First-principles data

PBEsol run on monoclinic ordered Ba0.5Ca0.5Al2O4 (space group Pm, #6) finished: volume = 11.3 Å³ per atom
r²SCAN run on trigonal Hf2MoSiC4 (space group P3m1, #156), P3m1-type order, 20% pairs of dissimilar atoms finished: volume = 13.7 Å³ per atom
HSE06 run on Ti3Nb3C4 (space group P3m1) finished: calculated band gap = 0.00 eV
OFR2 run on HfZrSn2As2 (space group I-4m2) (remark: doubtful: it includes the strain energy of another functional's geometry) finished: energy relative to the P4mm order = -1.185 meV/atom
MACE-MPA-0 (machine-learned potential) run on tetragonal YMn2Ga2 (space group I4/mmm, #139) (remark: not the ground state) finished: volume = 17.8 Å³ per atom
HSE06+D3(BJ) run on hexagonal W2N3 (space group P6_3/mmc, #194), at 6 GPa finished: density of states within about 0.2 eV of the Fermi level = 0.266 states/eV per atom
r²SCAN run on tetragonal Co3NiCu2 (space group P4mm, #99), (001) plane strained biaxially by +1% finished: calculated band gap = 0.00 eV
SevenNet-0 (machine-learned potential) run on tetragonal Mg3PtAg2 (space group P4/mmm, #123) finished: volume = 17.9 Å³ per atom
TM run on hexagonal CoNi5 (space group P-62m, #189) finished: density of states within about 0.2 eV of the Fermi level = 1.448 states/eV per atom, spin polarisation near the Fermi level = -78.83 %, largest spin moment on one atom = 1.861 μB
mBJ run on orthorhombic ordered HfSn0.5Si0.5O4 (space group Cmm2, #35) finished: mean electron effective mass = 0.61 electron masses
PBEsol run on Zn2MgSi2O7 (space group P-421m) finished: formation energy = -2.21 eV per atom
PBEsol run on cubic ZrIrCo4 (space group F-43m, #216), under uniaxial strain of +1.5% in the [001] direction, other dimensions fixed finished: energy relative to the unstrained cell = 2.791 meV/atom, uniaxial stress, positive in tension = 5.022 GPa
HSE06+D3 run on ZrTiSe2S2 (space group P2/m), +1.5% biaxial strain in the (100) plane finished: calculated smallest direct gap = 1.081 eV, energy relative to the unstrained cell = 4.272 meV/atom, mean in-plane stress, positive in tension = 2.163 GPa
LDA run on tetragonal MnIrPt6 (space group I4/mmm, #139) finished: density of states within about 0.4 eV of the Fermi level = 1.064 states/eV per atom, largest spin moment on one atom = 3.890 μB
revM06 run on monoclinic ordered PbS0.625Se0.125Te0.25 (space group P2/m, #10) finished: calculated smallest direct gap = 2.058 eV
HSE06 run on Sc3BN4 (space group Imm2) (remark: doubtful: the result may have an error that comes from the set-up or the analysis) finished: mean distance from the Sc site to its first shell of neighbours = 2.108 Å
PBEsol run on tetragonal Cd2GeTe4 (space group I-42m, #121) finished: hole mass (harmonic mean over directions) = 0.213 m_e, shear modulus (Hill average) = 11.60 GPa, Young's modulus (Hill average) = 30.13 GPa, elastic constant C11 = 38.94 GPa, elastic constant C12 = 12.81 GPa
optB86b-vdW run on orthorhombic W5Ag3 (space group Cmm2, #35) (remark: doubtful: it includes the strain energy of another functional's geometry) finished: formation energy = 0.34 eV per atom
PBEsol+DMFT run on orthorhombic W2MoCo3 (space group Pmm2, #25) finished: largest lasting moment of a d shell in the paramagnet = 0.372 μB, largest instantaneous moment of a d shell = 1.752 μB, mass enhancement of the quasiparticles = 1.439
rev-vdW-DF2 run on monoclinic SOCl2 (space group P2_1/c, #14), at 1 GPa finished: volume = 21.2 Å³ per atom
HSE06+D3(BJ) run on orthorhombic Ga2O3 (space group Pnma, #62) finished: calculated smallest direct gap = 3.464 eV [observed: Ga2O3 (β, C2/m): smallest direct gap = 4.9 eV (ARPES)]
LDA run on orthorhombic VW3NiSi7 (space group Pmm2, #25) finished: density of states within about 0.4 eV of the Fermi level = 0.537 states/eV per atom
MACE-MPA-0 (machine-learned potential) run on orthorhombic Mn6B2Si (space group Immm, #71) (remark: without LO-TO splitting) finished: highest zone-center phonon frequency = 693 cm⁻¹
PBEsol+D3 run on trigonal Mg3Hg3Se5Te (space group P3m1, #156) finished: calculated band gap = 0.00 eV
AK13 run on Sn3O4 (space group P21/c) finished: hole mass (harmonic mean over directions) = 2.719 m_e
B3PW91 run on BaTi2O5 (space group Pnma), +0.75% biaxial strain in the (100) plane finished: calculated smallest direct gap = 4.924 eV
BLYP run on orthorhombic FeSnPb (space group Ima2, #46), antiferromagnetic order between adjacent (001) planes finished: net magnetic moment = 0.00 μB per atom
revTPSS run on cubic LaIrSi (space group P2_13, #198), at 2 GPa finished: density of states within about 0.4 eV of the Fermi level = 0.397 states/eV per atom
PET-OMat-S (machine-learned potential) run on monoclinic Nd2MnIr2 (space group C2/m, #12) (remark: doubtful) finished: volume = 21.6 Å³ per atom
r²SCAN+rVV10 run on L10 NiFe (remark: doubtful: it includes the strain energy of another functional's geometry) finished: energy relative to the P42/mmc structure = -19.34 meV/atom
SCAN run on cubic TiNi4Au (space group F-43m, #216), at 2.5 GPa finished: calculated band gap = 0.00 eV
LDA run on monoclinic C10H6Tl2F4N4 (space group C2/m, #12), at 2 GPa (remark: doubtful) finished: hole mass (harmonic mean over directions) = 2.154 m_e